## Gd20O23(O2)7 in C2/m
r2SCAN+rVV10 results
formation energy: -3.3 eV per atom